- Al3CuY3Si2 [P31m, no. 157], Sn_{Al} defect, site fraction 1/9: r2SCAN near-Fermi-level density of states (DOS, window half-width ≈ 0.4 eV) 0.363 states/eV per atom
- MgCd2HgTe4 [Pm], neutral Mg interstitial, 32-atom cell: PBEsol+D3(BJ) theoretical largest gap near EF 0.558 eV, theoretical HOMO-LUMO gap 0.558 eV